Crystal & Symmetry & Case & Theory & Remark & Result & observed \\
\hline
InGa$_3$Al$_2$Sb$_6$ & C2, No. 5 & neutral Sb-on-Ga antisite defect (Sb$_{\mathrm{Ga}}$) (site 1 of 3), 36-atom supercell, elemental reference states & DFT-r2SCAN & - & defect formation energy 1.94 eV & - \\
Co2AuTe4 & I41/amd & neutral Te-on-Au antisite, 28-atom cell & DFT-HSE06 & - & density of states within about 0.4 eV of the Fermi level 0.193 states/eV per atom & - \\
vysotskite (PdS) & P42/m & Cd substituting for Pd (site 2 of 3), 1 in 16 & optB88-vdW & doubtful: it includes the strain energy of another functional's geometry & substitution energy -0.08 eV & - \\
TaTi$_2$C$_3$ & P$\bar{3}$m1, No. 164 & - & HISS & - & density of states within about 0.4 eV of the Fermi level 0.177 states/eV per atom & - \\
BaSrTe$_2$ & R3m, No. 160 & (11$\bar{2}$0) facet, 9.4 Å slab & PET-MAD-S 1.6 (machine-learned potential) & - & surface energy 0.55 J/m2 & - \\
Li$_2$MnBr$_2$Cl$_2$ & Pmm2, No. 25 & - & DFT (LDA) & - & largest spin moment on one atom 4.284 μB & - \\
Hf$_2$ScPdCu$_2$Zn$_3$ & Amm2, No. 38 & - & DFT-PBEsol & - & volume 15.8 Å³/atom & - \\
SrCu$_2$O$_2$ & I4$_1$/amd, No. 141 & - & GW (G0W0 from r2SCAN) & - & theoretical widest gap near the Fermi level 2.508 eV; theoretical gap between filled and empty levels 2.508 eV & band gap = 3.3 eV (298 K) \\
Sc$_4$CSe$_2$S & I$\bar{4}$m2, No. 119 & - & DFT-PBEsol & doubtful: the cell and its end members may not have kept one structure & energy of mixing from Sc4CS3 and Sc4CSe3 in the I4/mmm structure 6.784 meV/atom & - \\
Ca$_2$Pd$_3$Sb$_4$ & I4/mmm, No. 139 & neutral Ca vacancy (V$_{\mathrm{Ca}}$) (12-fold site), 36-atom supercell, elemental reference states & SevenNet-0 (machine-learned potential) & - & defect formation energy 2.59 eV & - \\
Ir$_2$Ni$_{12}$CuAg & Cmmm, No. 65 & - & DFT-PBEsol & - & net moment 0.44 μB/atom & - \\
Au$_2$Ag$_2$SnBi & I4mm, No. 107 & (1 0 0) facet, 8.3 Å slab & r2SCAN+SOC & - & density of states within about 0.2 eV of the Fermi level 0.407 states/eV per atom & - \\
CoWP2 & P63/mmc & Cu substituting for Co, 1 in 8 & SCAN & - & density of states within about 0.4 eV of the Fermi level 0.352 states/eV per atom & - \\
Ag2Au2Sn & Cm & - & PBEsol+D3 & doubtful: it includes the strain energy of another functional's geometry & energy of mixing from Ag4Sn and Au4Sn in the I4/m structure -34.24 meV/atom & - \\
GeSSe & - & As replacing Se (As$_{\mathrm{Se}}$) in a sheet, 12.5% As doping & DFT-PBEsol & doubtful & work function 4.09 eV & - \\
TaV$_2$Ru & F$\bar{4}$3m, No. 216 & (1 1 0) facet, 6.5 Å slab & DFT-r2SCAN & - & density of states within about 0.2 eV of the Fermi level 1.125 states/eV per atom & - \\